Simulation summary

IrSi (iridium monosilicide) (No. 62), palladium impurity atoms dissolved, chemical potentials bounded by the elemental phases or spontaneous vacancy formation, competing compounds not considered by DFT (r2SCAN) (remark: this method missed its lab check; this route is in doubt) → activation energy for Ir-vacancy-mediated diffusion at equilibrium under Ir-rich conditions, referenced to the most stable site 4.93 eV, Q (V_Si mechanism, equilibrium, Ir-rich, from the most stable site) 3.98 eV, Q (V_Ir mechanism, equilibrium, Si-rich, from the most stable site) 3.47 eV, activation energy for Si-vacancy-mediated diffusion at equilibrium under Si-rich conditions, referenced to the most stable site 8.37 eV
IrO2 (iridium(IV) oxide) (No. 136), zirconium impurity atoms dissolved, chemical potentials bounded by the elemental phases or spontaneous vacancy formation, competing compounds not considered by optB86b-vdW on r2SCAN geometries (remark: the same calculation in r2SCAN missed its lab check; this route is in doubt) → activation energy for Ir-vacancy-mediated diffusion at equilibrium under Ir-rich conditions, referenced to the most stable site 7.57 eV, Q (V_Ir mechanism, equilibrium, O-rich, from the most stable site) 4.73 eV